First-principles data

Crystal	System	Method	Remark	Free-energy change at 25 °C on going from the separated reactants to the sixth transition state (cleavage of the Ge-O bond) [kJ/mol]
aqueous cleavage of the Ge-O bond of Ge(OH)3-OGe(OH)3 (a cluster model of GeO2) by oxalic acid	3 further explicit waters, etchant at 1 mol/L, associative path	ωB97M-V/C-PCM//B3LYP-D4	this method missed its lab check; the vibrations don't confirm a saddle	41.5